formula; space group; functional; excess enthalpy over a mechanical mixture of P4/nmm BiOBr and P4/nmm BiOCl [meV per atom]
Bi2O2BrCl; Imma; vdW-DF-cx; 6.409